benzotriazole adsorbed on bare Mo(110), non-dissociative adsorption, θ = 0.89 nm⁻²
functional: r2SCAN+rVV10
remark: this method missed its lab check
Ead (negative values indicate attraction to the surface): -4.09 eV

third transition state in the aqueous cleavage of the Ge-O bond of Ge(OH)3-OGe(OH)3 (a cluster model of GeO2) by acetic acid, 3 further explicit waters, etchant at 1 mol/L, associative path; at this point: Ge-O breaks
functional: B3LYP-D4/C-PCM
Ge–O distance to the leaving group: 2.470 Å
imag. freq. (abs. value): 59 1/cm

aqueous conversion of [Co(C2H7NO)(OH)(H2O)3]⁺ (octahedral, quartet, ligand bound by 1 alcohol OH and 1 amine N, protonated at coordinated alcohol O) to [Co(C2H7NO)(OH)(H2O)4]⁺ (octahedral, quartet, ligand bound by 1 amine N, protonated at alcohol O), balanced by liquid water; ligand, in any protonation state: ethanolamine
functional: ωB97M-V/SMD//B3LYP-D4 with 12 explicit outer waters and a learned potential's vibrations
remark: not checked against measurements; unsure by about 10 kJ/mol
standard Gibbs energy change at 25 °C: 14.0 kJ mol⁻¹

TiN (100), bare, reaction MeSO3H → O3SMe* + H* (by O-H scission, with the H going to the surface's N; MeSO3H = methanesulfonic acid), supercell area 1.16 nm², p_gas = 10 Pa
functional: transition-state theory on rev-vdW-DF2//r2SCAN+rVV10
remark: this method missed its lab check on sticking probabilities; no saddle was found
log10 of the site-normalized forward reaction rate in s⁻¹ at 250 °C, treating the reaction as irreversible: 4.4